Calculated properties

| Formula | Case | Functional | d(Rh–O) at the transition state for the bond being cleaved [Å] | abs(ν_imag) at the TS, rigid slab [cm-1] | Q_ads^TS (Bader, net) [e] | Zero-point vibrational energy correction to the forward reaction barrier [eV] |
|---|---|---|---|---|---|---|
| reaction Rh(C2H4)2(acac)* → Rh(C2H4)2* + acac* on Rh(211) precovered with 11.2 H per nm² | 1.78 nm² cell, acac: acetylacetonate | rev-vdW-DF2 | 2.81 | 50 | -0.21 | -0.05 |